- YGaAl4N6 (space group Cm): DFT (PBE) me* 0.29 m_e
- SnSiO4 (space group No. 216), on the lattice of TiSiO4: DFT (PBEsol) calculated E_gap 3.78 eV
- Pb2CuHgO4 (space group No. 123): r2SCAN meta-GGA density of electronic states g(E) within roughly 0.2 eV on either side of the Fermi level 0.101 states/eV per atom
- Ni2AgCuSn4 (space group P2/m): DFT (PBE) density of electronic states g(E) within roughly 0.2 eV on either side of the Fermi level 0.403 states/eV per atom
- Hf2ZrNbO8 (space group No. 25), +2% biaxial strain in the (001) plane, other dimensions held: PET-OMat-S (machine-learned potential) E_strained − E_unstrained 15.17 meV per atom, average in-plane normal stress (+ tensile, − compressive) 10.40 GPa
- Rb2GeS3 (space group No. 12), -1% biaxial strain in the (100) plane: DFT (PBE) maximum first-shell bond length around sulfur 2.320 Å, perpendicular strain ε⊥ along the (100) normal 0.498 %
- In2AlGaO6 (space group Cm): DFT (PBEsol) a-axis lattice constant 12.91 Å, unit-cell edge length b 3.197 Å, lattice parameter c 5.960 Å, D_calc 5.818 g/cm³, mean NN distance 1.873 Å, angle β between the conventional lattice vectors a and c 101.5 degrees
- KAu2Br3 (space group No. 63): DFT (PBE) D_calc 4.484 g/cm³, mean NN distance 2.671 Å, a-axis lattice constant 11.30 Å, unit-cell edge length b 14.25 Å, lattice parameter c 6.186 Å, mean bond length between the K site and its 8 nearest neighbours 3.634 Å
- WVS2Se2 (space group No. 156): PBE+D3(BJ) magnetization M 0.13 Bohr magnetons per atom
- Al2InGaO6 (space group R3), +1.6% uniaxial strain along [11-20]: DFT (PBEsol) volume 9.8 Å^3/atom
- K3GaSe3 (space group No. 14), -4.5% biaxial strain in the (010) plane: DFT (PBE) hole eff. mass (directional harmonic avg.) 2.412 m_e, E_strained − E_unstrained 14.47 meV per atom, average in-plane normal stress (+ tensile, − compressive) -1.514 GPa
- Al7As4Sb3 (space group R3m): MACE-MPA-0+D3(BJ) (machine-learned potential) volume 25.1 Å^3/atom
- SrCaCu2O4 (space group No. 139), +0.5% biaxial strain in the (001) plane: DFT (PBE) a-axis lattice constant 5.567 Å, lattice parameter c 6.682 Å, D_calc 5.113 g/cm³, mean NN distance 2.121 Å, shortest O–neighbor distance in the first coordination shell 1.968 Å, maximum first-shell bond length around oxygen 1.968 Å
- Pb3NbZr2O9 (space group No. 65), at 12 GPa: DFT (PBEsol) volume 13.1 Å^3/atom
- CdPTe3 (space group No. 12), +3.6% biaxial strain in the (001) plane, other dimensions held: PBE+D3(BJ) (remark: doubtful) hole eff. mass (directional harmonic avg.) 0.473 m_e
- HgZnS2 (space group No. 156): DFT (PBEsol) E_f -0.48 eV atom⁻¹